Calculated properties

a mean-field microkinetic model on RPBE//rev-vdW-DF2 (worse than guessing on published processes) run on thermal ALD of molybdenum films on Mo(321) from MoCl5, with Al(CH3)3 as the second reactant, doses: 10 Pa for 2 s then 100 Pa for 10 s, with 5 s purges (remark: this model missed its lab check; every site acts as a step edge in the model; saturation is unsure, as dense layers rebuild the surface; no growth of Mo, with solid C favoured; that may be false, as this functional puts deposition too far uphill; not yet steady) finished: net number of Mo atoms deposited per unit area per cycle at 400 °C = -0.0085 atoms/nm²